Crystal, Space group, Functional, Result
Sr₃Cu₂Au₄, C2/m, r2SCAN, EFG tensor eigenvalue Vzz for Cu 5.35 ×10²¹ V/m²; quadrupole asymmetry parameter for copper 0.02; Cu quadrupolar coupling magnitude 28.5 MHz; Cu NQR frequency ν_NQR (highest line) 14.2 MHz
Zr₄AlSi, P4/mcc, r2SCAN, E_form -0.59 eV per atom